Calculated properties

| Crystal | Symmetry | Theory | Remark | Result | expt. |
|---|---|---|---|---|---|
| Cs3LaBi2S6 | C2/m | r2SCAN+rVV10 shifted to the HSE06 gap | - | refractive index along c* at a wavelength of 589 nm 2.57; index of refraction for b-polarized light (589 nm) 2.79; refractive index n_a at 589 nm 2.79 | - |
| BiCrO4 | P2/c | HSE06 | - | theoretical VBM–CBM gap 0.79 eV | - |
| CsTl2ZnCl5 | I4/mcm | r2SCAN+rVV10 | - | cesium electric field gradient (V_zz) -2.10 ×10²¹ V/m²; EFG asymmetry (Cs) 0.00; Cs NQCC (absolute value) 0.174 MHz; Cs NQR frequency ν_NQR (highest line) 0.037 MHz; thallium electric field gradient (V_zz) -8.55 ×10²¹ V/m²; EFG asymmetry (Tl) 0.35 | - |
| CoAu2(CN)8·8H2O | P-1 | r2SCAN+rVV10 | - | elastic modulus c45 -2.8 GPa; elastic modulus c46 -0.2 GPa; elastic modulus c56 -0.1 GPa | - |
| In2Ge2O7 | Fd-3m | GW (G0W0 from r2SCAN) | - | theoretical VBM–CBM gap 3.44 eV | In2Ge2O7 (C2/m): band gap 4.43 eV |
| HfNiZnAl | F-43m | r2SCAN | - | minimum hafnium–nickel bond distance d_min 2.67 Å; minimum nickel–aluminum bond distance d_min 2.67 Å; minimum zinc–aluminum bond distance d_min 2.67 Å | - |
| PdAuSn2 | P-3m1 | r2SCAN | metallic, and in good metals electrons carry most of the heat | electronic part of the thermal conductivity at room temperature derived from the electrical resistivity via the W–F law 59 W/(m·K); Pugh ratio (K/G) 3.50; compressional wave velocity 3.67 km/s; shear-wave speed c_s 1.67 km/s; v_m 1.88 km/s; Debye temperature (Θ_D) 202 K; minimum lattice thermal conductivity κ_min 0.51 W/(m·K) | - |
| ZrNiZn5 | P4/mmm | r2SCAN | - | ρλ along the worst axis 15.0 ×10⁻¹⁶ Ω m² | - |